Calculated properties

Task: estimate the DFT-r2SCAN result for a C interstitial defect in MnP-type nickel monosilicide (Pnma) (most stable configuration on the diffusion path) (remark: a rival form or path lies close; not checked against measurements).
Answer: relaxation volume 9.4 Å³

Q: What does DFT-r2SCAN give for an In atom (bonded to 5 O and 1 H; to 5 O without the defect; 1.97 Å from the defect) at an O vacancy holding one H (charge +1; as H on metal; the missing O was bonded to 2 In and 1 Ga; nearest metals Ga at 1.9 Å, In at 2.2 Å, In at 2.4 Å, Ga at 3.0 Å and Ga at 3.4 Å) in non-crystalline In-Ga oxide of metal composition In:Ga = 1:2 (remark: such values missed their lab check, which had only other elements; a learned potential made the glass; the sign means little, as η is near 1)?
A: The quadrupole coupling C_Q of ¹¹⁵In is 206 MHz and the field-gradient asymmetry η is 0.92.

Task: estimate the r²SCAN+rVV10//rev-vdW-DF2 result for the elementary step CH4* → CH3* + H* on CH3C-covered Ir(111) with 5.8 preadsorbed CH3C per nm² (1.03 nm² surface supercell) (remark: the same calculation in rev-vdW-DF2 missed its lab check on clean surfaces' barriers).
Answer: activation barrier from the adsorbed reactant 0.88 eV, reverse activation barrier from the separately adsorbed products 0.87 eV, energy of the transition state relative to the gas-phase reactant 0.62 eV and energy of the transition state less that on the clean surface, both relative to the gas 0.30 eV

Q: What does ωB97M-V/C-PCM//B3LYP-D4 give for the aqueous cleavage of the Ge-Si bond of GeH(GeH3)2-SiH3 (a cluster model of SiGe) by OH⁻ (3 further explicit waters, etchant at 1 mol/L, direct path with no adduct) (remark: this method missed its lab check; the change with temperature is unreliable; ωB97M-V's barriers for Ge and SiGe are far above those from measured etch rates)?
A: The log10 of the Eyring rate per bond in s⁻¹ (80 °C, 1 mol/L of etchant) is -6.5.

Q: What does r²SCAN+rVV10//rev-vdW-DF2 give for Al(N(CH3)2)3F* on Al-terminated RuAl(100) (remark: the same calculation in rev-vdW-DF2 missed its lab check)?
A: The formation energy (against Al(s), CH4(g), NH3(g), HF(g) and H2(g)) is 0.22 eV.

Q: What does PBEsol on r²SCAN geometries give for an O vacancy (4.3 Å into the monoclinic HfO2(010) from the electrode's outer plane; nearest its centre are Hf at 2.2 Å, O at 2.3 Å and O at 2.5 Å) in a stack of stack of HfO2 (monoclinic, (010) orientation) between TiN(001) electrodes with its oxygen content raised by 3.7 atoms/nm² (remark: atoms' shifts narrowly missed their lab check; one small model of the interface; includes a wider rearrangement of the stack)?
A: The initial-state O 1s binding-energy shift caused by the defect (one atom 3.2 Å from the defect's centre) is 0.16 eV, the initial-state O 1s binding-energy shift caused by the defect (one atom 3.3 Å from the defect's centre, the lower in value of 2 sorts there) is -0.02 eV, the initial-state O 1s binding-energy shift caused by the defect (one atom 3.3 Å from the defect's centre, the higher in value of 2 sorts there) is 0.13 eV, the initial-state O 1s binding-energy shift caused by the defect (one atom 3.4 Å from the defect's centre) is -0.11 eV and the initial-state O 1s binding-energy shift caused by the defect (one atom 3.6 Å from the defect's centre) is 0.06 eV.

Q: What does binary-encounter-Bethe (BEB) theory on Hartree-Fock orbitals with an ωB97M-V threshold give for gaseous SeHMe (name: hydrido(methyl)selenium) (remark: not checked against measurements)?
A: The electron-impact ionization rate coefficient (Maxwellian electrons, kT = 2 eV) is 3.9e-16 m³/s, the electron-impact ionization rate coefficient (Maxwellian electrons, kT = 3 eV) is 2.6e-15 m³/s, the electron-impact ionization rate coefficient (Maxwellian electrons, kT = 5 eV) is 1.4e-14 m³/s and the electron-impact ionization rate coefficient (Maxwellian electrons, kT = 10 eV) is 6.3e-14 m³/s.

Q: What does DFT-r2SCAN give for an O atom (bonded to 1 In, 1 Ga and 2 Zn; 2.87 Å from the defect) at an O vacancy (charge 0; the missing O was bonded to 1 Ga and 3 Zn; nearest metals Zn at 1.7 Å, Ga at 1.8 Å, Zn at 2.2 Å, Zn at 3.3 Å and Zn at 3.5 Å) in reduced-density amorphous InGaZnO4 (ρ = 5.53 g cm⁻³) (remark: such values missed their lab check; a learned potential made the glass)?
A: The quadrupole coupling C_Q of ¹⁷O is 2.18 MHz and the field-gradient asymmetry η is 0.62.